First-principles data

| Compound | Symmetry | Case | Method | Remark | Result |
|---|---|---|---|---|---|
| transfer of one chlorine atom from adsorbed MoO(NH₃)Cl₂ to the Mo/N-terminated β-Mo₂N(001) surface to leave adsorbed MoO(NH₃)Cl | - | - | r²SCAN+rVV10//rev-vdW-DF2 | this method puts whole depositions too far uphill | ΔE_rxn (species adsorbed separately) -0.38 eV |
| polar orthorhombic (Pca21) ZrO2 with La on 6.25% of the cation sites and Nb on 6.25% of the cation sites | - | stress-free, one quasi-random Zr28La2Nb2O64 cell | PBEsol | - | orientationally averaged static dielectric constant, clamped cell 29.1; static dielectric constant for E ∥ a (long axis), clamped cell 24.4; ε22^S (static) 32.0; static dielectric tensor component ε33 at fixed strain, with 3 along the polar axis c 30.9 |
| alpha-quartz SiO₂ | - | Au interstitial (Auᵢ), spin-polarized, total moment 1 μB at charge state 0 and 0 μB at charge state -1, not the lowest-energy structure but a metastable one at charge state 0 | HSE06 | one charge is never the lowest (negative U) | trap level Et − Ev (0/-1) 3.20 eV; trap depth Ec − Et (0/-1) 4.62 eV |
| the aqueous reaction SiH(NH2)2(SiH3) + H2O → SiH(OH)(NH2)2 + SiH4 | - | undissociated molecules at 1 mol/L in pure water, no explicit solvent | LC-ωPBE-D3(BJ)/SMD//B3LYP-D4 | checked against only a few measurements | reaction Gibbs energy ΔrG at 25 °C -111.6 kJ mol⁻¹ |
| F_O in amorphous In-Ga-Zn-O (In:Ga:Zn = 2:3:1) | - | charge state +1, F⁻ ion bound to one Ga at 1.90 Å and one In at 2.33 Å | r²SCAN | a learned potential made the glass | harmonic wavenumber of the highest localised defect vibration (host immobilised) 409 cm^-1; net Bader charge of that fluorine atom -0.80 e |
| H-covered Si(001)-2×1 | - | reaction GeCl2(g) + H* → GeHCl2* (insertion in a surface bond) at a surface Si atom, 2.36 nm² cell | HSE06-D3(BJ)//r²SCAN+rVV10 with a ωB97M-V cluster correction | not checked against measurements | binding energy of the reactant to the surface (negative if bound) -0.60 eV; ΔE from reactants at infinite separation to product -0.95 eV |
| Hf | #194 | Ta substituting for Hf at the I2 intrinsic stacking fault on (0001) | r²SCAN | this method missed its lab check | change in fault energy per 1% of sites, estimated for a dilute random solid solution -10.5 mJ/m² |
| amorphous phase of InGaZnO₄ (270 K/ps quench) | - | In atom (bonded to 5 O and 1 H; to 6 O without the defect; 2.31 Å from the defect) at an O vacancy holding two H (charge 0; as two H on metals; the missing O was bonded to 2 In, 1 Ga and 1 Zn; nearest metals Ga at 1.8 Å, In at 2.2 Å, In at 2.3 Å, Zn at 2.3 Å and In at 3.6 Å) | HSE06 on r²SCAN geometries | such values missed their lab check, which had only other elements; a learned potential made the glass | ¹¹⁵In NMR quadrupolar coupling parameter C_Q 237 MHz |
| α-Ta2C | P-3m1 | - | r²SCAN+rVV10//rev-vdW-DF2 | not checked against measurements | ΔfH at T = 298 K within the harmonic approximation -0.726 eV per atom |
| transformation of HF plus Si(SiH₃)₂(OSiH₃)₂ into SiF(SiH₃)(OSiH₃)₂ plus SiH₄ under aqueous conditions | - | 1 mol dm⁻³ in pure water, undissociated forms, no explicit solvent | PBE0-D3(BJ)/SMD//B3LYP-D4 | checked against only a few measurements; the continuum hydrates HF too weakly | reaction Gibbs energy ΔrG at 25 °C -139.7 kJ mol⁻¹ |
| gas-phase dissociation CH2OMe → CH3OCH + H | - | parent molecule: methoxymethyl radical | B2GP-PLYP-D3(BJ)//ωB97X-D3(BJ) | not checked against measurements | energy required to break the bond at T = 0 K 3.46 eV |
| H-terminated Si(001)-(2×1) except at the reaction site | - | reaction SiCl3* + H* → SiCl2* + HCl(g) (elimination from an adsorbed fragment; the group's Cl leaves with the other site's H, and its Si atom bonds to that site) at the two atoms of one dimer (Ge-SiCl3 and Ge-H), lateral cell area of 2.36 nm² | HSE06-D3(BJ)//r²SCAN+rVV10 | not checked against measurements | reaction energy with products at infinite separation 2.19 eV; ΔE(ads. products), pre-desorption reaction energy 1.91 eV; E_des (product) 0.28 eV |
| reaction Ti(Cp)* → Ti* + (Cp)* on Si/Ti-terminated C54-TiSi2(131) (axes a < b < c) | - | - | optB88-vdW//rev-vdW-DF2 | the same calculation in rev-vdW-DF2 missed its lab check; a much lower path may exist | barrier height from the adsorbed reactant to the transition state 1.67 eV |
| zincblende Al₀.₇₅Sc₀.₂₅N with 4.17% La cation substitution | - | σ = 0, single SQS configuration, Al₃₄Sc₁₂La₂N₄₈ | r²SCAN+rVV10 | the same calculation in HSE06 missed its lab check | computed band gap (counting any defect levels) 2.8 eV |
| a-Al₂O₃ | - | one H2O molecule | r²SCAN+rVV10 | not checked against measurements; a learned potential made the glass; for the intact gas, which may also react with the glass | solution energy E_sol at the lowest-energy site (gas-phase reference, negative = bound, median over 5 simulation cells) -0.87 eV; zero-point-corrected solution energy at the lowest-energy site (gas-phase reference, negative when bound, median over 5 cells) -0.74 eV |
| ferroelectric orthorhombic ZrO₂ | - | As interstitial (Asᵢ), Δμi = 0 for all elements, relative to the elemental phases | r²SCAN with HSE06 band edges | a lower state may be missing; not checked against measurements | formation energy ΔEf with the Fermi level at the center of the bandgap 5.69 eV; stable charge state q at midgap EF 3 e |
| electron-induced dipolar dissociation of gaseous TeH(NCO) into TeH⁺ and NCO⁻ | - | - | PBE0-D3(BJ)//ωB97X-D3(BJ) | not checked against measurements | 0 K thermochemical limit for the reaction 8.07 eV |
| the reaction Ru(PhEt)(chd)* → Ru(cyclo[CH2CHCHCHCHCH])(PhEt)* + H* on Ru(0001) precovered with 10.1 H per nm² | - | 1.59 nm² cell, PhEt: ethylbenzene, chd: 1,3-cyclohexadiene | harmonic transition-state theory on rev-vdW-DF2 | this method missed its lab check on clean surfaces' barriers; the search may have missed a lower arrangement of the layer; any barrier to entering the layer is left out; may be too fast, as any rise to the separated fragments isn't counted | log₁₀ of the reaction probability per gas-surface collision at 300 °C, without blocking by the layer -0.6 |
| organosilicate glass (SiCOH) with one methyl group to three Si (modelled as Si30C10O55H30) | - | reaction Si-O + NH3 → Si-NH2 + H-O of one molecule with one Si-O bond, at one 1.63 Å bond picked for a low transition state, with the attacked Si bonded to 4 O, and the leaving O to 2 Si at an angle of 126° to the bond | transition-state theory on r²SCAN+rVV10 | not checked against measurements; the glass is a bond-switching model; no tunnelling or back reaction | log10 prefactor (s⁻¹, incl. ZPE term, 25 °C) 10.8; log₁₀ k (k in s⁻¹, from the reactant complex, 400 °C) 3.0; log10 per-bond rate (s⁻¹, equilibrated with 1 bar of gas, 400 °C) 0.4; log10 prefactor (s⁻¹, incl. ZPE term, 400 °C) 10.3; log₁₀ k (k in s⁻¹, from the reactant complex, 900 °C) 5.9; log10 per-bond rate (s⁻¹, equilibrated with 1 bar of gas, 900 °C) 2.4 |
| reaction Ru(C6H6)(chd)* → Ru(C6H6)* + chd* on Ru/Si-terminated CsCl-type RuSi(110) | - | chd: 1,3-cyclohexadiene | r²SCAN+rVV10//rev-vdW-DF2 | this method puts whole depositions too far uphill | ΔE_rxn (species adsorbed separately) -2.25 eV |
| α-Ge | - | substitutional O dopant (O(Ge)), Δμi = 0 for all elements, relative to the elemental phases | rev-vdW-DF2 with HSE06 band edges | an unsure finite-size correction; not checked against measurements | formation energy ΔEf with the Fermi level at the center of the bandgap -0.44 eV; stable charge state q at midgap EF -1 e |
| cyclo[CCCHCHCHCH] adsorbed on Al-terminated Al3Ti(110) | - | - | rev-vdW-DF2 | - | Bader net charge Q_ads -1.60 e; ΔΦ (after minus before adsorption) at one adsorbate per 1.4 nm² -0.18 eV; harmonic ν_max of the adsorbate 3084 cm^-1 |
| monoclinic HfO₂ | - | O-site F (F(O)), -1 charged defect at the triply coordinated oxygen position | HSE06 | - | d(F–Hf) to the closest Hf atom 2.11 Å; bond-stretching force constant k between F and its nearest Hf neighbor 4.7 eV/Å²; F–Hf distance to the 2nd nearest Hf atom 2.16 Å; F–Hf stretching force constant for the 2nd nearest Hf atom 4.3 eV/Å²; d(F–Hf) for the 3rd nearest Hf atom 2.28 Å; spring constant for stretching between fluorine and the 3rd closest hafnium atom 0.8 eV/Å² |
| SiO2 on Si(001) (model 3) | - | Si dangling bond (backed by three Si, a centre of the Pb family) near the interface, 0.9 Å into the Si from interface 1 | HSE06 | one site in one model; this method failed its lab check | Et − Ev (0/-1), Si 0.85 eV |